r2SCAN meta-GGA run on Pd2Si in P-62m, Ga substituting for Si (site 2 of 2), 11.1% Ga finished: average DOS within approximately ±0.4 eV of the Fermi level = 0.247 states/eV per atom